Formula & System & Method & Remark & Thermodynamic charge-state transition energy (+1/0) measured from the valence band top of amorphous ZrO2 [eV] & Thermodynamic charge-state transition energy (0/-1) measured from the valence band top of amorphous ZrO2 [eV] \\
\hline
extra H atom at an interstitial site near the amorphous ZrO2/amorphous Al2O3 interface & 2.2 Å inside a-Al2O3 from interface 1, coordinated by 1 O (q = +1) or 1 Al (q = -1) & r2SCAN & one site in one model; a metastable level in HSE06; the H stays a proton, with its electrons on the stack's own atoms; the same calculation in HSE06 missed its lab check & 3.95 & 2.72 \\